Simulation summary

[TASK on r2SCAN+rVV10 geometries] short-circuited Mo(110)/wurtzite Al0.67Sc0.33N(0001)/Mo(110) capacitor, 8 cation planes thick, ordered alloy with zigzag chains of the rarer cation, bcc Mo strained to fit the film, abrupt single-domain model, with 1 N added for each outermost cation at its top interface, polarized away from the top interface (remark: not checked against measurements; an electrode reconstructed): Φn(top interface) − Φn(stoichiometric top interface) = 1.22 eV
[RPBE] isolated Ir adatom on Ru(0001) under 3% biaxial tensile strain (remark: not checked against measurements): hopping barrier along the easiest diffusion direction = 0.657 eV